Computed values

Crystal & Case & Functional & Remark & Result \\
\hline
amorphous In-Ga oxide (In:Ga = 3:1) & In atom (bonded to 6 O; 2.56 Å from the defect) at interstitial H (charge +1; as a hydroxyl; nearest metals Ga at 2.3 Å, In at 2.6 Å, In at 2.8 Å, In at 3.0 Å and In at 3.0 Å) & r2SCAN & such values missed their lab check, which had only other elements; a learned potential made the glass & quadrupole coupling C_Q of ¹¹⁵In -188 MHz; field-gradient asymmetry η 0.59 \\
a-InGaZnO4 obtained at a quenching rate of 270 K ps⁻¹ & In atom (bonded to 6 O at 2.07 to 2.45 Å), defect-free, quenched sample 1 & LAK on r2SCAN geometries & such values missed their lab check, which had only other elements; a learned potential made the glass; the sign means little, as η is near 1 & quadrupole coupling C_Q of ¹¹⁵In -188 MHz \\
amorphous multicomponent oxide with In, Ga and Zn cations in a mole ratio of 4:2:3 & In atom (bonded to 5 O; 4.00 Å from the defect) at an O vacancy (charge 0; the missing O was bonded to 1 In, 1 Ga and 2 Zn; nearest metals Ga at 1.7 Å, Zn at 1.9 Å, Zn at 2.0 Å, In at 2.9 Å and Ga at 3.2 Å) & LAK on r2SCAN geometries & such values missed their lab check, which had only other elements; a learned potential made the glass & quadrupole coupling C_Q of ¹¹⁵In -188 MHz \\
amorphous multicomponent oxide with In, Ga and Zn cations in a mole ratio of 10:1:1 & In atom (bonded to 6 O; 3.12 Å from the defect) at interstitial H (charge -1; as a hydroxyl; nearest metals In at 2.6 Å, Ga at 2.6 Å, Ga at 2.8 Å, In at 2.8 Å and In at 3.1 Å) & LAK on r2SCAN geometries & such values missed their lab check, which had only other elements; a learned potential made the glass; it may ionize in a larger cell; metals trap two of the electrons, and in HSE06 such forms are almost never as stable as charge +1; includes a lasting rearrangement of the glass & quadrupole coupling C_Q of ¹¹⁵In 132 MHz \\
amorphous multicomponent oxide with In, Ga and Zn cations in a mole ratio of 3:1:2 & In atom (bonded to 6 O at 2.07 to 2.58 Å), defect-free, quenched sample 6 & r2SCAN with semicore states & such values missed their lab check, which had only other elements; a learned potential made the glass & quadrupole coupling C_Q of ¹¹⁵In 380 MHz \\
In2O3 with an amorphous structure & In atom (bonded to 6 O at 2.13 to 2.29 Å), defect-free, quenched sample 1 & LAK on r2SCAN geometries & such values missed their lab check, which had only other elements; a learned potential made the glass & quadrupole coupling C_Q of ¹¹⁵In 154 MHz \\
amorphous multicomponent oxide with In, Ga and Zn cations in a mole ratio of 2:1:1 & In atom (bonded to 5 O; 3.88 Å from the defect) at an O vacancy holding two H (charge +2; as one H on metal and a hydroxyl; the missing O was bonded to 1 In, 1 Ga and 2 Zn; nearest metals In at 1.8 Å, Zn at 2.0 Å, Zn at 2.2 Å, Ga at 2.4 Å and Zn at 3.6 Å) & LAK on r2SCAN geometries & such values missed their lab check, which had only other elements; a learned potential made the glass & quadrupole coupling C_Q of ¹¹⁵In -236 MHz \\
amorphous multicomponent oxide with In, Ga and Zn cations in a mole ratio of 1:1:2 & In atom (bonded to 4 O and 1 H; to 5 O without the defect; 2.07 Å from the defect) at an O vacancy holding one H (charge +1; as H on metal; the missing O was bonded to 1 In, 1 Ga and 1 Zn; nearest metals Ga at 1.6 Å, In at 2.1 Å, Zn at 2.4 Å, Zn at 3.2 Å and Zn at 3.3 Å) & r2SCAN & such values missed their lab check, which had only other elements; a learned potential made the glass & quadrupole coupling C_Q of ¹¹⁵In 305 MHz; field-gradient asymmetry η 0.84 \\
amorphous multicomponent oxide with In, Ga and Zn cations in a mole ratio of 4:1:1 & In atom (bonded to 5 O; 3.37 Å from the defect) at interstitial H (charge -1; as H on metal; nearest metals In at 1.8 Å, In at 2.0 Å, In at 2.9 Å, In at 3.0 Å and Ga at 3.0 Å) & LAK on r2SCAN geometries & such values missed their lab check, which had only other elements; a learned potential made the glass; usually not the lowest form at this charge & quadrupole coupling C_Q of ¹¹⁵In -125 MHz \\
amorphous In-Ga-Zn oxide (In:Ga:Zn = 1:2:1) & In atom (bonded to 6 O; 3.04 Å from the defect) at interstitial H (charge -1; as a hydroxyl; nearest metals In at 2.5 Å, In at 2.6 Å, In at 2.6 Å, Ga at 2.9 Å and In at 3.0 Å) & HSE06 on r2SCAN geometries & such values missed their lab check, which had only other elements; a learned potential made the glass; it may ionize in a larger cell; metals trap two of the electrons, and in HSE06 such forms are almost never as stable as charge +1; includes a lasting rearrangement of the glass & quadrupole coupling C_Q of ¹¹⁵In 106 MHz \\
a-InGaO (In:Ga = 1:1) & In atom (bonded to 6 O; to 5 O without the defect; 2.61 Å from the defect) at an O vacancy (charge +2; the missing O was bonded to 2 In and 1 Ga; nearest metals In at 2.1 Å, Ga at 2.5 Å, In at 2.6 Å, In at 3.2 Å and In at 3.3 Å) & LAK on r2SCAN geometries & such values missed their lab check, which had only other elements; a learned potential made the glass; includes a lasting rearrangement of the glass & quadrupole coupling C_Q of ¹¹⁵In 182 MHz \\
amorphous multicomponent oxide with In, Ga and Zn cations in a mole ratio of 2:1:2 & In atom (bonded to 6 O; 3.73 Å from the defect) at an O vacancy (charge +2; the missing O was bonded to 2 In and 2 Zn; nearest metals Zn at 1.8 Å, In at 2.3 Å, Zn at 2.9 Å, In at 2.9 Å and Zn at 3.2 Å) & LAK on r2SCAN geometries & such values missed their lab check, which had only other elements; a learned potential made the glass & quadrupole coupling C_Q of ¹¹⁵In 222 MHz \\
amorphous In-Ga-Zn oxide (In:Ga:Zn = 3:1:1) & In atom (bonded to 5 O and 1 H; to 6 O without the defect; 1.83 Å from the defect) at an O vacancy holding one H (charge -1; as H on metal; the missing O was bonded to 3 In; nearest metals In at 1.8 Å, In at 2.0 Å, In at 2.5 Å, Zn at 2.6 Å and In at 3.6 Å) & HSE06 on r2SCAN geometries & such values missed their lab check, which had only other elements; a learned potential made the glass; metals trap two of the electrons, and in HSE06 such forms are almost never as stable as charge +1 & quadrupole coupling C_Q of ¹¹⁵In 135 MHz \\